1. RbSnInCl6 (space group P312): optPBE-vdW volume 33.3 Å^3/atom
2. K2PtTe2 (space group Cmc21): PBEsol volume 32.6 Å^3/atom
3. TiMo2Si2C5 (space group R3m), +2% biaxial strain in the (0001) plane: PET-OMAD-S (machine-learned potential) volume 12.0 Å^3/atom
4. Pb3Zn3Te5Se (space group Cm): r²SCAN+rVV10 volume 33.1 Å^3/atom
5. GaAl4N2As3 (space group I-4m2): PBE0 volume 16.8 Å^3/atom
6. Mg3Zn2HgS6 (space group P3m1): PET-OMat-S (machine-learned potential) volume 22.7 Å^3/atom
7. Sr2CuGa3 (space group P-6m2): r2SCAN volume 24.9 Å^3/atom
8. La2GaSi2 (space group P4/mbm): PET-OMat-S (machine-learned potential) volume 24.3 Å^3/atom
9. VRuPtAu (space group Pmmm): SevenNet-l3i5 (machine-learned potential) volume 15.0 Å^3/atom
10. Sr2HfO3F2 (space group P4/nmm): SevenNet-l3i5 (machine-learned potential) volume 15.9 Å^3/atom
11. MgFePt2 (space group P4/mmm), -0.5% biaxial strain in the (001) plane: HSE06 volume 14.9 Å^3/atom
12. LaAgMgGa4 (space group P4/mmm): r²SCAN+rVV10 volume 20.9 Å^3/atom
13. Li5NI2 (space group Immm): PET-OMAD-S (machine-learned potential) volume 19.7 Å^3/atom
14. Hf3ZrGe4Sb4 (space group I4mm), at 1 GPa: HSE06 volume 20.5 Å^3/atom
15. ZrAuIn (space group F-43m): PBEsol volume 22.0 Å^3/atom
16. Hf2TiSnC4 (space group P3m1): optB88-vdW volume 15.2 Å^3/atom
17. B2 MgSc (space group Pm-3m): TPSS volume 23.0 Å^3/atom
18. ScIrCoIn (space group F-43m): r2SCAN volume 15.7 Å^3/atom
19. Sn4Te2S3Se3 (space group P3m1): BEEF-vdW (remark: doubtful: it relaxed to a cell whose proportions differ from the given one's by over 8%) volume 29.6 Å^3/atom
20. In3SbP2As2 (space group Amm2): HSE06 volume 28.4 Å^3/atom
21. NbFePt2 (space group P4/mmm): HSE06 volume 15.2 Å^3/atom
22. Cu2CdSnSSe3 (space group Cm), +2% uniaxial strain along [010]: LDA volume 22.5 Å^3/atom
23. In2HfN3 (space group P-3m1): PET-OMat-S (machine-learned potential) volume 13.5 Å^3/atom
24. Ga4P2AsSb (space group P-4m2): r2SCAN volume 22.8 Å^3/atom